{"compound": "trigonal Ta5WC3", "space_group": "P3m1", "method": "r²SCAN", "formation energy [eV per atom]": -0.6}
{"compound": "interface between Ag (001) and ζ-Fe2N-type Mo2C (111)", "method": "r2SCAN+rVV10", "W_sep [J m-2]": 2.48, "work of adhesion (capped at twice the metal surface energy) [J m-2]": 2.48, "contact angle (CA) [deg]": 23.4, "interfacial spacing d [Å]": 1.36}